In experiments on undoped AlN (2H, P63mc), the band gap is 6.2 eV (direct). A Ga-for-Al substitution (GaAl) in AlN (aluminum nitride) (space group No. 136) (1-in-32 replacement) was studied in HSE, where its theoretical width of the largest electronic gap close to E_F equals 5.143 eV and its theoretical highest occupied to lowest unoccupied eigenvalue gap equals 5.143 eV.
A neutral O vacancy (site 1 of 4) in Mg2CuAs2O8 (space group P-1) (26-atom cell) was studied in DD-r2SCANH (remark: doubtful), where its theoretical width of the largest electronic gap close to E_F equals 4.909 eV.